DFT results

SCAN+rVV10 run on Mg2ScWS5O (P1) (remark: doubtful: it includes the strain energy of another functional's geometry) finished: ΔE_mix vs. R3 Mg2ScWO6 and R3 Mg2ScWS6 = 54.77 meV atom⁻¹